{"compound": "wurtzite-structure GaN containing 4.17 at.% calcium and 4.17 at.% titanium relative to total cations", "system": "σ = 0, Ga44Ca2Ti2N48 SQS (one configuration), homogeneous P reversal, wurtzite → h-BN-like → inverted wurtzite", "method": "r²SCAN+rVV10", "remark": "this method missed its lab check; real films switch at far lower fields", "intrinsic coercive field from the path's steepest slope (forward) [MV/cm]": 37.5, "intrinsic coercive field from the path's steepest slope (backward) [MV/cm]": 37.1}
{"compound": "Mo(111) slab with a CN adsorbate layer", "system": "slab cell with a surface area of 1.2 nm²", "method": "optB88-vdW//rev-vdW-DF2", "remark": "the surface itself rearranges; at best metastable in rev-vdW-DF2; a forced packing, past saturation; lies above a mixture of thinner and denser layers in rev-vdW-DF2", "mean formation energy per adsorbate (16.6 per nm², against CH4(g), NH3(g) and H2(g)) [eV]": 2.11}
{"compound": "amorphous SiO2 after drying, with exposed, strained Si and a free OH coverage of 1.4 per nm²", "system": "reaction Ge2H6 → GeH2(GeH3)* + H* (opening one of the surface's Si-O bonds), in-plane cell area 1.45 nm²", "method": "optB88-vdW//r²SCAN+rVV10", "remark": "not checked against measurements; one patch of a glass that a learned potential made; the slab has a lower form", "reaction energy (from the separated reactants to the adsorbed products) [eV]": -1.15}
{"compound": "a-InGaZnO (In:Ga:Zn = 2:1:1)", "system": "In atom (neighbours O at 2.12, 2.14, 2.15, 2.19 and 2.35 Å; H at 1.75 Å; nearest metal Ga at 2.97 Å; 1.75 Å from the defect) at interstitial H (charge -1; as H on metal; nearest metals In at 1.8 Å, In at 1.9 Å, Ga at 2.8 Å, In at 3.4 Å and Ga at 3.5 Å)", "method": "r²SCAN ΔSCF", "remark": "not checked against measurements; a learned potential made the glass; usually not the lowest form at this charge; without the cell's charged background, about 0.2 eV higher per unit of positive charge", "core-level In 3d binding-energy shift (relative to its element's mean in the defect-free film) [eV]": -0.24}
{"compound": "gas-phase dissociative ionization e⁻ + SiMe(NCO) → Si(NCO) + CH3⁺ + 2 e⁻", "method": "PBE0-D3(BJ)//ωB97X-D3(BJ)", "remark": "not checked against measurements", "thermochemical threshold energy at 0 K [eV]": 13.01}
{"compound": "reaction AlH(iPr-amd)* → Al(iPr-amd)* + H* on Al/Co-terminated CoAl(110)", "system": "iPr-amd: N,N'-diisopropylacetamidinate", "method": "harmonic transition-state theory on rev-vdW-DF2", "remark": "this method missed its lab check on barriers; the program warned about an electronic state", "log10 of the forward rate constant in s⁻¹ (200 °C)": 13.0, "log10 of the forward rate constant in s⁻¹ (300 °C)": 13.1, "log10 of the forward rate constant in s⁻¹ (400 °C)": 13.1, "log10 of the backward rate constant in s⁻¹ (300 °C, per site at unit coverages)": 12.3}
{"compound": "bare W(110)", "system": "C atom (in C10H10Hf; bonded to H, 2 C and Hf; one of 7 alike) of reacted HfCp2Me2 (split into C10H10Hf (on W) and 2 × CH3 (on W)), coverage 0.88 per nm²", "method": "RPBE ΔSCF on r²SCAN+rVV10 geometries", "remark": "not checked against measurements; other products may be lower", "core-level C 1s binding-energy shift (relative to C bonded to H, 2 C and Hf in gaseous HfCp2Me2, after adding the adsorbate-free surface's work function) [eV]": -0.75}
{"compound": "zinc-blende cadmium telluride", "space_group": "F-43m", "system": "nearest-neighbor As_Te–H_i pair, charge 0, C3v symmetry, local vibrational mode: the 2nd highest of 3, a bend or wag of H across its bond to As, 2-fold degenerate", "method": "RPBE at r²SCAN's lattice", "harmonic wavenumber (64-site cell, one k-point) [cm-1]": 431}
{"compound": "gaseous ReO2F2", "system": "name: difluorodioxorhenium", "method": "ωB97M-V//ωB97X-D3(BJ)", "remark": "not checked against measurements; unsure, as CCSD(T) disagrees", "vertical ionization energy [eV]": 10.39}
{"compound": "wurtzite GaN with Mg on 8.33% of the cation sites and Nb on 4.17% of the cation sites", "system": "stress-free, one quasi-random Ga42Mg4Nb2N48 cell, uniform polarization reversal through the layered hexagonal structure", "method": "DFT (r2SCAN)", "remark": "not checked against measurements", "switching barrier [meV per formula unit]": 396.3, "energy of the reversed state relative to the start, with the dopants left in place [meV per formula unit]": 3.6, "spontaneous polarization (half the charge switched along c) [μC/cm²]": 130.1}
{"compound": "Cu2 Ga1 Sr1", "space_group": "R-3m", "method": "PBEsol + Boltzmann transport", "remark": "the same calculation in r2SCAN missed its lab check", "phonon-limited resistivity at 673 K (along a) [μΩ cm]": 22.0, "phonon-limited resistivity at 673 K (along c) [μΩ cm]": 141, "phonon-limited resistivity at 673 K (averaged over directions) [μΩ cm]": 30.6}
{"compound": "V_Si near the fully strained Si0.75Ge0.25/Si(001) heterointerface", "system": "d = 4.8 Å into Si from interface 1, 4 bonded Si neighbours", "method": "hybrid DFT (HSE06)", "remark": "one site in one model; this method missed its lab check", "effective correlation energy U (charge +1) [eV]": 0.08, "effective correlation energy U (charge 0) [eV]": 0.57, "effective correlation energy U (charge -1) [eV]": 0.14}
{"compound": "elementary step CH3N(C)CH* + * → CH3NC* + CH* on Ni(111)", "method": "optB88-vdW//rev-vdW-DF2", "remark": "not checked against measurements", "reaction energy (each species adsorbed separately) [eV]": -0.86}
{"compound": "SiClI(ads) → SiCl(ads) + I(ads) on Si-terminated NiSi2(111)", "method": "harmonic transition-state theory on rev-vdW-DF2", "remark": "this method missed its lab check on barriers; no saddle, as the path falls straight to the products", "log10 of the forward rate constant in s⁻¹ (200 °C)": 12.9, "log10 of the forward rate constant in s⁻¹ (300 °C)": 12.8, "log10 of the forward rate constant in s⁻¹ (400 °C)": 12.7, "log10 of the backward rate constant in s⁻¹ (300 °C, per site at unit coverages)": 10.6}
{"compound": "gas-phase reaction HfCl4 + Si(OCH3)(OSiH3)3 → Hf(OSi(OSiH3)3)Cl3 + CH3Cl", "system": "second reactant: a molecular model of a methoxy group; surface modeled: silica", "method": "ωB97M-V//ωB97X-D3(BJ)", "remark": "another of the model's groups binds in the highest saddle, which may lie too low", "Eckart tunneling factor at the highest transition state (100 °C)": 1.2, "Eckart tunneling factor at the highest transition state (200 °C)": 1.1, "Eckart tunneling factor at the highest transition state (300 °C)": 1.1, "Eckart tunneling factor at the highest transition state (400 °C)": 1.1}
{"compound": "Sc-covered Al3Sc(111) surface with Al/Sc termination (atomic Sc adlayer)", "system": "slab cell with a surface area of 1.16 nm²", "method": "r²SCAN+rVV10//rev-vdW-DF2", "remark": "not checked against measurements; may include the slab's own magnetism", "mean formation energy per adsorbate (8.6 per nm², against Sc(s)) [eV]": 0.00, "mean formation energy per adsorbate (10.3 per nm², against Sc(s)) [eV]": -0.01}
{"compound": "clean β-Si3N4(0001) surface", "system": "surface Si atom (bonded to 3 N, and to C of the adsorbate; 0.2 Å below the adsorbate-free surface's top heavy atom; one of 3 alike) beside reacted GaMe3 (split into Ga (on N) and 3 × CH3 (on Si)), adsorbed at a surface density of 0.67 × 10¹⁴ per cm²", "method": "r²SCAN ΔSCF on r²SCAN+rVV10 geometries", "remark": "its lab check passed, but had no case like this; the surface is metastable, as it has a lower form; other products may be lower", "core-level Si 2p3/2 binding energy (from the vacuum level of the adsorbate-free surface, calibrated to one measured line) [eV]": 106.98, "core-level Si 2p3/2 binding-energy shift (relative to the substrate's own line) [eV]": 0.17, "initial-state part of the Si 2p3/2 shift (relative to the substrate's own line) [eV]": 0.13, "final-state (screening) part of the Si 2p3/2 shift (relative to the substrate's own line) [eV]": 0.04}
{"compound": "cyclic C(CH2)CHCHCHCH adsorbed on the Si-terminated HfSi(210) surface (lattice parameters b < c < a)", "method": "detailed balance with unit sticking on optB88-vdW//rev-vdW-DF2", "remark": "the same calculation in rev-vdW-DF2 missed its lab check on binding energies", "log10 of the desorption rate constant in s⁻¹ (200 °C)": -6.8, "log10 of the desorption rate constant in s⁻¹ (300 °C)": -2.4, "log10 of the desorption rate constant in s⁻¹ (400 °C)": 0.7}
{"compound": "amorphous In-Ga mixed oxide with a molar In-to-Ga ratio of 3:1", "system": "O atom (bonded to 3 In and 1 Ga; 2.82 Å from the defect) at interstitial H (charge -1; as a hydroxyl; nearest metals In at 2.5 Å, In at 2.5 Å, In at 2.8 Å, In at 3.0 Å and In at 3.1 Å)", "method": "LAK on r²SCAN geometries", "remark": "such values missed their lab check; a learned potential made the glass; it may ionize in a larger cell; metals trap two of the electrons, and in HSE06 such forms are almost never as stable as charge +1; includes a lasting rearrangement of the glass", "quadrupole coupling C_Q of ¹⁷O [MHz]": -2.60}
{"compound": "amorphous indium gallium oxide (In:Ga = 2:1 in atomic ratio) with interstitial oxygen", "system": "peroxo site, q = 0 geometry: d(O–Ga) = 1.86 Å, d(O–In) = 2.17 Å, d(O′–In) = 2.22 and 2.52 Å, EF = EC, vs. ½O2", "method": "DFT (r2SCAN)", "remark": "a learned potential made the glass; not checked against measurements, and a related check on crystals missed; a single hole may be bound too weakly; one site in one model; includes a lasting rearrangement of the glass; a lower form of another sort isn't counted; the holes would rather be in the valence band", "formation energy (charge -1) [eV]": 0.61}
{"compound": "gaseous ReO3F", "system": "name: fluorotrioxorhenium", "method": "ωB97M-V without VV10//ωB97X-D3(BJ)", "dipole moment [D]": 1.06}
{"compound": "one Kr atom on free-standing graphene with a ten-atom hole (two fused rings) whose 8 rim atoms each carry one H", "method": "r²SCAN+rVV10", "remark": "r2SCAN+rVV10 missed its lab check on the few such cases measured", "energy relative to the free gas (at the transition state for passing through) [eV]": 0.43, "adsorption energy (in its physisorption well, negative if bound) [eV]": -0.148, "barrier to pass through the sheet from its physisorption well [eV]": 0.57}
{"compound": "vacancy-compensated Sr-doped Pca2₁ HfO2, Sr on 3.12% of cation sites and vacancies on 1.56% of O sites", "system": "(111) layer strained biaxially by +2%, random alloy modelled by a single Hf31SrO63 SQS, no domain walls, long axis as 1 and polarization direction as 3, fluorite taken as the nonpolar reference", "method": "DFT (r2SCAN)", "remark": "not checked against measurements", "elastic constant C11 [GPa]": 259, "elastic constant C22 [GPa]": 368, "elastic constant C33 [GPa]": 369, "elastic constant C23 [GPa]": 108, "elastic constant C13 [GPa]": 63, "elastic constant C12 [GPa]": 92}
{"compound": "pristine TiN(100)", "system": "reaction thiophene → C4H4S* (with its ring open), A = 1.16 nm², P = 10 Pa", "method": "transition-state theory on rev-vdW-DF2//r²SCAN+rVV10", "remark": "this method missed its lab check on sticking probabilities; the product can fall back, so it assumes a further step that takes 1 s", "log10 of the net rate per site in s⁻¹, ignoring competing reactions (150 °C)": -7.4, "log10 of the net rate per site in s⁻¹, ignoring competing reactions (250 °C)": -8.5, "log10 of the net rate per site in s⁻¹, ignoring competing reactions (350 °C)": -9.2, "log10 of the net rate per site in s⁻¹, ignoring competing reactions (450 °C)": -9.7}
{"compound": "reaction Al(C2H5)(EtCp)* → Al(EtCp)* + C2H5* on Al-terminated RuAl(100)", "method": "harmonic transition-state theory on RPBE//rev-vdW-DF2", "log10 of the forward rate constant in s⁻¹ (200 °C)": 11.2, "log10 of the forward rate constant in s⁻¹ (300 °C)": 11.7, "log10 of the forward rate constant in s⁻¹ (400 °C)": 12.1, "log10 of the backward rate constant in s⁻¹ (300 °C, per site at unit coverages)": 10.9}
{"compound": "entrance-channel complex of the gas-phase NiCl2 + HCOOH → Ni(HCOO)Cl + HCl protolysis", "system": "spin triplet", "method": "ωB97X-D3(BJ)", "entropy at 298 K and 1 bar relative to the separated reactants [J/(mol K)]": -136.2, "total Hirshfeld charge on the first reactant's atoms [e]": -0.15, "net spin population on the first reactant's atoms": 1.94}
{"compound": "interstitial H near the interface of amorphous Al2O3 on amorphous In3GaZn2O8", "system": "2.1 Å into the amorphous In3GaZn2O8 from interface 1, bonded to 1 O at charge +1, bonded to 1 In + 1 Zn at charge -1, Fermi level at the VBM of amorphous In3GaZn2O8, against H2 molecules", "method": "DFT (r2SCAN)", "remark": "one site in one model; includes a wider rearrangement of the stack; not checked against measurements", "formation energy (charge +1) [eV]": -2.37}
{"compound": "neutral Nb atom interacting with a neutral In atom in vacuum", "system": "vs. Ecm, classical scattering on the repulsive part of V(r), lowest state found", "method": "scalar-relativistic ωB97M-V", "remark": "not checked against measurements", "momentum-transfer cross section (at 100 eV) [Å²]": 5.24, "momentum-transfer cross section (at 300 eV) [Å²]": 3.27, "momentum-transfer cross section (at 1000 eV) [Å²]": 1.84, "momentum-transfer cross section (at 3000 eV) [Å²]": 0.995}
{"compound": "clean monoclinic HfO2(-111) slab", "system": "C atom (in C9H17HfN2; bonded to 3 H and N; one of 4 alike) of the adsorbed product of the step HfCp(NMe2)3 → Hf(C5H5)(NMe2)2* + NMe2*, adsorbed at a surface density of 0.76 × 10¹⁴ per cm²", "method": "r²SCAN+rVV10", "remark": "the product may have lower forms", "shortest bond length C-H [Å]": 1.09, "longest bond length C-H [Å]": 1.10, "bond length C-N [Å]": 1.47, "height above the adsorbate-free surface's top heavy atom [Å]": 2.1}
{"compound": "rutile titanium dioxide", "system": "point defect F_O, charge 0, spin 1/2, about Cs symmetry, nucleus: O with 3 Ti at 1.88 to 2.02 Å, 2.02 Å from the atom with the most spin", "method": "PBEsol on HSE06 geometries", "remark": "the sign means little, as η is near 1", "quadrupole coupling eQVzz/h of ¹⁷O [MHz]": 0.98}
{"compound": "one Mg adatom on freestanding monolayer h-BN with a ring vacancy of six atoms", "method": "rev-vdW-DF2 on r²SCAN+rVV10 geometries", "remark": "the same calculation in r2SCAN+rVV10 missed its lab check", "binding energy (at its deepest site, against the free atom, positive if bound) [eV]": 3.51, "energy relative to an adatom on the pristine sheet (at its deepest site) [eV]": -3.36}
{"compound": "wurtzite AlN with Sr on 25% of the cation sites and Zr on 25% of the cation sites", "system": "stress-free, one quasi-random Al24Sr12Zr12N48 cell, single domain", "method": "r²SCAN+rVV10", "remark": "not checked against measurements", "piezoelectric constant e33 [C/m²]": 1.99, "piezoelectric constant e31 [C/m²]": -0.44, "piezoelectric constant e15 [C/m²]": -0.35, "piezoelectric constant e31,f of a clamped film [C/m²]": -1.80}